First-principles data

At the PBEsol on r2SCAN+rVV10 geometries level, a free-standing (100) film of 6 cation layers cut from polar orthorhombic (Pca21) ZrO2 (polar axis c, 1×2 cell, bare, doped with 2 Sm for Zr and 1 O vacancy per 51 Å² cell, dopants in the second cation layer) (remark: the same calculation in r2SCAN+rVV10 missed its lab check; the doped film is only metastable with the dopants in the middle; includes a rearrangement of a face with the dopants in the middle) shows a segregation energy relative to the film centre, negative if favourable of -0.160 eV per Sm.